{"compound": "HfSn4S4Se6", "space_group": "P3m1", "system": "+1% biaxial strain in the (0001) plane", "method": "r²SCAN+D3(BJ)", "a-axis lattice constant [Å]": 3.784, "c-axis length [Å]": 30.32, "mass density [g/cm³]": 5.544, "average distance from each atom to its closest neighbor [Å]": 2.649, "min. Se–1NN distance [Å]": 2.685, "maximum distance from Se to its first-shell neighbors [Å]": 2.701}